[BEEF-vdW] cubic SrCa3Cu (Pm-3m): average volume per atom = 40 Å³ per atom
[HSE06] In2Ga2P3As (P3m1): average volume per atom = 24 Å³ per atom
[PET-OMat-S (machine-learned potential)] monoclinic CaPb2MoO6 (C2/m): average volume per atom = 15 Å³ per atom
[PET-OMAD-S (machine-learned potential)] Mg3CdS3Se (Cm): average volume per atom = 24 Å³ per atom
[HSE06] tetragonal TiRh2Ge2 (I4/mmm), ε_biax = +3% in the (001) plane: average volume per atom = 16 Å³ per atom
[HSE06] chalcopyrite ZnSiSb2, ε_biax = +1% in the (100) plane: average volume per atom = 28 Å³ per atom
[TM] tetragonal IrCu (P4/nmm): average volume per atom = 13 Å³ per atom
[HSE06+D3] orthorhombic PH2F3 (Cmcm), under an applied pressure of 1 GPa: average volume per atom = 11 Å³ per atom